r2SCAN+rVV10 predicts that the reaction Si-O + H2 → Si-H + H-O of one molecule with one Si-O bond in vitreous MgSiO₃ (empty site before the molecule arrives, a chosen 1.63 Å Si–O bond whose attacked Si is bonded to 4 O and whose leaving O is bonded to 1 Si and 2 Mg at 117° and 125° to it) (remark: a learned potential made the glass) has a Bader charge of the attacked Si of 3.22 e and a Bader charge of the leaving O of -1.64 e.

r2SCAN+rVV10 predicts that the reaction Si-O + HCl → Si-Cl + H-O of one molecule with one Si-O bond in ordinary-density a-SiO₂ constructed with a bond-switching algorithm (in the product state after cleavage of one typical Si–O bond (length 1.62 Å, Si–O–Si angle 127°, Si center bound to 4 O, departing O to 2 Si)) (remark: the glass is a bond-switching model) has a Bader charge of the attacked Si of 3.20 e, a Bader charge of the leaving O of -1.45 e, a Bader charge of the molecule's Cl of -0.77 e and a Bader charge of the transferred H of 0.65 e.

r2SCAN+rVV10 gives the reaction Si-N + HBr → Si-Br + H-N of one molecule with one Si-N bond in amorphous SiOCN with 11% H (modelled as Si40O40N18C10H14) (at one 1.78 Å bond picked as typical, with the attacked Si bonded to 1 O, 2 N and 1 C, and the leaving N to 3 Si at angles of 109° and 126° to the bond, at the transition state) (remark: the glass is a bond-switching model; the attacked bond doesn't fully break) a Bader charge of the attacked Si of 3.02 e, a Bader charge of the leaving N of -2.10 e, a Bader charge of the molecule's Br of -0.52 e and a Bader charge of the transferred H of 0.35 e.

r2SCAN+rVV10 gives the reaction Si-Si + HCl → Si-Cl + H-Si of one molecule with one Si-Si bond in Si₅₂N₅₆H₁₆ model of Si-rich a-SiN:H with 13% hydrogen content (products, typical 2.28 Å Si–Si bond, attacked Si bonded to 2 N and 2 Si, the Si that leaves bonded to 2 N and 2 Si at 86°, 102° and 119° to the bond) (remark: the glass is a bond-switching model; other bonds change too; the attacked bond doesn't fully break) a Bader charge of the attacked Si of 2.22 e, a Bader charge of the leaving Si of 1.71 e, a Bader charge of the molecule's Cl of -0.74 e and a Bader charge of the transferred H of -0.75 e.

r2SCAN+rVV10 predicts that the reaction Si-CH3 + H2S → Si-SH + CH4 of one molecule with one Si-CH3 bond in a-SiC:H with 42 at.% H (modeled as Si₄₀C₄₄H₆₀) (one 1.89 Å bond taken as typical, Si (attacked, 4 C neighbours) and C (leaving, 3 H and 1 Si neighbours at 111°, 111° and 112° to the bond), once reacted) (remark: the glass is a bond-switching model) has a Bader charge of the attacked Si of 2.67 e and a Bader charge of the molecule's S of -0.63 e.

r2SCAN+rVV10 predicts that the reaction Si-O + H2 → Si-H + H-O of one molecule with one Si-O bond in vitreous Zn₂SiO₄ (one 1.6 Å Si–O bond chosen for a low transition state, attacked Si bonded to 4 O, leaving O bonded to 1 Si and 1 Zn at 109° to the bond, with the molecule alongside before reaction) (remark: a learned potential made the glass) has a Bader charge of the attacked Si of 3.22 e, a Bader charge of the leaving O of -1.49 e, a Bader charge of the molecule's attacking H of -0.10 e and a Bader charge of the transferred H of 0.13 e.

r2SCAN+rVV10 gives the reaction Si-O + CH3OH → Si-OCH3 + H-O of one molecule with one Si-O bond in vitreous Si₂N₂O (product, one typical site with d(Si–O) = 1.64 Å and ∠Si–O–Si = 128° before reaction, attacked Si bound to 1 O + 3 N, leaving O to 2 Si) (remark: a learned potential made the glass; other bonds change too; the attacked bond doesn't fully break) a Bader charge of the attacked Si of 3.13 e, a Bader charge of the leaving O of -1.52 e, a Bader charge of the molecule's O of -1.40 e and a Bader charge of the transferred H of 0.65 e.

r2SCAN+rVV10 predicts that the reaction Si-H + H2 → Si-H + H2 of one molecule with one Si-H bond in hydrogenated amorphous silicon carbonitride (a-SiCN:H, 21 at.% H, Si₄₆N₃₂C₂₆H₂₈ cell) (at one 1.49 Å bond picked for a low transition state, with the attacked Si bonded to 1 H, 1 N and 2 C, and the leaving H to 1 Si, with the molecule beside it, before it reacts) (remark: the glass is a bond-switching model) has a Bader charge of the attacked Si of 2.63 e, a Bader charge of the leaving H of -0.67 e, a Bader charge of the molecule's attacking H of 0.00 e and a Bader charge of the transferred H of 0.00 e.

r2SCAN+rVV10 gives the reaction Si-O + HCl → Si-Cl + H-O of one molecule with one Si-O bond in borophosphosilicate glass with three B and two P to 14 Si (modelled as Si28B6P4O75) (at one 1.61 Å bond picked for a low transition state, with the attacked Si bonded to 4 O, and the leaving O to 2 Si at an angle of 140° to the bond, in the product) (remark: the glass is a bond-switching model; the attacked bond doesn't fully break) a Bader charge of the attacked Si of 3.22 e, a Bader charge of the leaving O of -1.57 e, a Bader charge of the molecule's Cl of -0.76 e and a Bader charge of the transferred H of 0.70 e.

r2SCAN+rVV10 predicts that the reaction Si-O + H2S → Si-SH + H-O of one molecule with one Si-O bond in amorphous SiO₂ containing one OH for every six silicon atoms (simulated as Si₃₆O₇₅H₆) (in the product state after cleavage of one typical Si–O bond (length 1.59 Å, Si–O–Si angle 172°, Si center bound to 4 O, departing O to 2 Si)) (remark: the glass is a bond-switching model; the attacked bond doesn't fully break) has a Bader charge of the attacked Si of 3.14 e, a Bader charge of the leaving O of -1.53 e, a Bader charge of the molecule's S of -0.64 e and a Bader charge of the transferred H of 0.69 e.

r2SCAN+rVV10 predicts that the reaction Si-O + H2 → Si-H + H-O of one molecule with one Si-O bond in vitreous Hf₂Si₂O₅N₂ (at one 1.63 Å bond picked for a low product, with the attacked Si bonded to 1 O and 3 N, and the leaving O to 1 Si and 2 Hf at angles of 123° and 126° to the bond, in the product) (remark: a learned potential made the glass; other bonds change too) has a Bader charge of the attacked Si of 3.00 e, a Bader charge of the leaving O of -1.35 e, a Bader charge of the molecule's attacking H of -0.70 e and a Bader charge of the transferred H of 0.66 e.